DFT results

GaInO4Zn (No. 10), Sn-vacancy pair (Sn_Ga–v_Ga), Ga and Zn ordered in rows, charge -1, spin 1/2, about C1 symmetry, nucleus: Zn with 4 O at 1.96 to 1.99 Å, 1.99 Å from the atom with the most spin; r2SCAN on HSE06 geometries (remark: this charge is never the stable one); C_Q(⁶⁷Zn): 9.90 MHz; atomic spin population (Voronoi partitioning): 0.011 electrons
amorphous SiO2 with 4.1 OH/nm², tetraisopropoxohafnium adsorbed on a full inhibitor layer of (dimethylamino)trimethylsilane (bound by SiMe3(NMe2) + H* → SiC3H9* + C2H7N; 2.8 per nm²), less one molecule per cell,, 1.45 nm² cell, gas at 10 Pa; transition-state theory on rev-vdW-DF2//r2SCAN+rVV10 (remark: not checked against measurements; crowded by its periodic images; one patch of a glass that a learned potential made; the slab has a lower form; with estimated vibrations); log10 of the equilibrium fractional coverage of the molecular (non-dissociated) precursor state at 250 °C, ignoring its reactions: -9.2